DFT results

Sc2Pt2SbAs in Pm
functional: DFT (r2SCAN)
shear modulus: 54.6 GPa
Young's modulus: 143 GPa
Poisson ratio: 0.31
density: 9.22 g/cm³
hydrostatic bulk modulus: 126 GPa
universal anisotropy index: 0.23

La2IrPt3Al4 in P-4m2, No. 115
functional: DFT (r2SCAN)
electrons per atom (filled shells, La 5d): 2.1
band centre from the Fermi level (filled shells, La 5d): -2.74 eV
electrons per atom (filled shells, La 4f): 0.2
band centre from the Fermi level (filled shells, La 4f): -2.17 eV
electrons per atom (filled shells, Ir 5d): 8.1
band centre from the Fermi level (filled shells, Ir 5d): -2.90 eV

YPS4 in P-1, No. 2
functional: hybrid DFT (HSE06)
calculated least direct gap: 3.15 eV
calculated band gap with spin-orbit coupling: 3.05 eV

C7H2F4N2O in P2_1/c, No. 14
functional: r²SCAN+rVV10 shifted to the HSE06 gap
refractive index at 589 nm (at 20° from c): 1.59
refractive index at 589 nm (along b): 1.67
refractive index at 589 nm (at 30° from a): 1.99